At the rVV10 level, Al4NiPtAgCo (Pmm2, #25) (2 + 2 superlattice) shows a density of states within about 0.4 eV of the Fermi energy of 0.421 states/eV per atom. According to OFR2, Sc2NiPd (P4/mmm) (1 + 1 superlattice) has a density of states within about 0.4 eV of the Fermi energy of 0.677 states/eV per atom.